At the PBEsol level, NaLiS2 (P63/mmc, #194) (remark: doubtful) shows a m_e* of 0.91 m0.